Computed values

Q: What does DFT-r2SCAN give for a Ga atom (bonded to 4 O; 3.89 Å from the defect) at two interstitial H from a split H2 (charge 0; as one H on metal and a hydroxyl; the metals nearest to either H are Zn at 1.7 Å, In at 2.1 Å, Zn at 2.5 Å, Zn at 2.5 Å and In at 2.7 Å) in melt-quenched amorphous InGaZnO$_{4}$ (quench rate 270 K/ps) (remark: such values missed their lab check; a learned potential made the glass)?
A: The ⁷¹Ga quadrupolar coupling constant C_Q is -18.3 MHz and the EFG asymmetry parameter η is 0.28.

Task: estimate the DFT-r2SCAN result for an O atom (neighbours Ga at 1.86 Å (which has 4 O), Zn at 1.96 Å (4 O), In at 2.07 Å (5 O)) in amorphous mixed oxide of indium, gallium and zinc in the atomic proportions 4:1:1 (quenched sample no. 7, free of defects) (remark: not checked against measurements; a learned potential made the glass).
Answer: initial-state oxygen 1s core-electron binding energy minus its mean value in the film without defects 0.17 eV

Task: estimate the r2SCAN on HSE06 geometries result for the (Ge$_{Ga}$ + Mn$_{Ga}$) complex in wurtzite GaN (charge +1, spin 2, about C1 symmetry, nucleus: Ga with 4 N at 1.93 to 1.95 Å, 3.21 Å from the atom with the most spin).
Answer: ⁶⁹Ga quadrupolar coupling constant C$_{Q}$ 2.79 MHz and atomic spin population (Voronoi partitioning) 0.014 electrons

Task: estimate the DFT-HSE06 result for an O vacancy with added SH near the interface of amorphous SiO2 on amorphous InGaZnO4 (0.8 Å into the amorphous InGaZnO4 from interface 1) (remark: one site in one model; a lower structure may be missing; the passivant doesn't stay bonded at the defect; includes a wider rearrangement of the stack; not checked against measurements).
Answer: free-radical SH binding energy (positive for binding), total charge +2 unchanged 1.73 eV and E$_{bind}$ relative to a free SH radical (Fermi energy at the CBM of amorphous InGaZnO$_{4}$, positive for exothermic binding) 3.27 eV